DFT results

With AM05, we obtain for RuRhPt2Al4 (P4mm) an average DOS within approximately ±0.2 eV of the Fermi level of 0.276 states/eV per atom.

Calculations on a neutral As-on-P antisite in ordered In0.25Al0.75P0.5As0.5 (No. 115) (32-atom cell, chemical potentials of the pure elements) with hybrid DFT (HSE06) (remark: doubtful: it includes the strain energy of another functional's geometry) yield an E_f of 0.17 eV.

Calculations on Au8Ga2Sb (No. 12) with PET-OMAD-S (machine-learned potential) yield a B0 of 117 GPa.

Calculations on Te substituting for Ga in chalcopyrite AgGaSe2 (I-42d) (10% Te) with DFT-PBEsol yield a net magnetic moment of the simulation cell (spin only) of 1 μ_B and a largest atomic spin magnetic moment of 0.242 μ_B.

Calculations on a neutral Sb-site vacancy (site 2 of 3) in GaAl5As3Sb3 (No. 6) (24-atom cell, chemical potentials of the pure elements) with PET-OMat-S (machine-learned potential) yield an E_f of 2.91 eV.

With DFT-PBEsol, we obtain for Ga substituting for In in Ag2InBSe4 (I-4) (1 in 4) a substitution energy E_sub of -0.16 eV.

With hybrid DFT (HSE06), we obtain for an Au-for-Cu substitution in Pd2CuAs (No. 225) (on 1 of 8 sublattice sites) an average DOS within approximately ±0.4 eV of the Fermi level of 0.316 states/eV per atom.

As measured, Al2O3 (phase not stated) has an electron affinity of 1.35 eV. With sX-LDA, we obtain for the (10-10) surface of Al2O3 (P63/mmc) (7.8 Å film) an EA of 3.44 eV.

With hybrid DFT (HSE06), we obtain for a Cd-for-Ga substitution in Ga2Al (No. 123) (on 1 of 36 sublattice sites) a substitution energy E_sub of 0.22 eV.

Calculations on a neutral Se self-interstitial in Y8P3Se4S (No. 166) (supercell size: 32 atoms) with SCAN yield an average DOS within approximately ±0.4 eV of the Fermi level of 0.308 states/eV per atom.

With DFT-PBEsol, we obtain for V2Pd3 (No. 139) an average DOS within approximately ±0.4 eV of the Fermi level of 0.969 states/eV per atom.

With DFT (r2SCAN), we obtain for a Sb-for-Be substitution in BeCN2 (No. 122) (on 1 of 12 sublattice sites) a calculated widest DOS gap near the Fermi level EF of 1.602 eV and a calculated E_LUMO − E_HOMO of 1.354 eV.

Calculations on the CaY2Ag6 (10-10) surface (No. 191) (film thickness 14.0 Å) with hybrid DFT (HSE06) yield a calculated bandgap of 0.00 eV.

With HSE12s, we obtain for a Li-for-Nb substitution in NbAu2 (No. 191) (on 1 of 9 sublattice sites) an average DOS within approximately ±0.4 eV of the Fermi level of 0.324 states/eV per atom.

With hybrid DFT (HSE06), we obtain for Cd4ZnHgTe6 (P1) a mixing enthalpy with respect to Cc Cd2HgTe3 and Cc Cd2ZnTe3 of 1.979 meV atom⁻¹.

Calculations on Br substituting for Te (site 3 of 3) in a sheet of HfZr2Se3Te3 (1 in 9) with DFT-PBEsol yield a substitution energy E_sub of -1.06 eV.

Experimentally, undoped YCuO2 (phase not stated) has an optical gap of 3.5 eV. With HISS, we obtain for Ti substituting for Y in 2H-YCuO2 (P63/mmc) (1 in 8) (remark: doubtful) a calculated widest DOS gap near the Fermi level EF of 3.812 eV.

With hybrid DFT (HSE06), we obtain for the CeTi2O6 (11-20) surface (No. 162) (film thickness 10.1 Å) a nearest-neighbor distance averaged over all atoms of 1.894 Å, a slab thickness d between the centres of the outermost atoms of 9.308 Å and a minimum interatomic distance of 1.805 Å.

With DFT-PBEsol, we obtain for ScW2Fe9 (No. 166) a unit-cell edge length a of 4.661 Å and a c of 22.84 Å.

With AM05, we obtain for La2Fe2P2N (C2/m) a calculated bandgap of 0.00 eV.

Calculations on the (100) surface of RuN2 (Pnnm) (6.1 Å film) with DFT-PBEsol yield a workfunction of 4.83 eV.

Calculations on a neutral Ga-site vacancy in Y4Ga2O (No. 139) (35-atom cell, chemical potentials of the pure elements) with DFT (r2SCAN) yield an E_f of 2.63 eV.

Calculations on a Pd-for-Cu substitution in Pt2CuS4 (No. 10) (on 1 of 4 sublattice sites) with rev-vdW-DF2 yield a calculated E_LUMO − E_HOMO of 0.000 eV.

Calculations on the neutral O interstitial in Fr2CuF6 (No. 225) (supercell size: 36 atoms) with r2SCAN+rVV10 (remark: doubtful: the cells may differ in a second way, such as a distortion that only some of them made, so their differences needn't come from the stated change) yield an average DOS within approximately ±0.4 eV of the Fermi level of 0.241 states/eV per atom.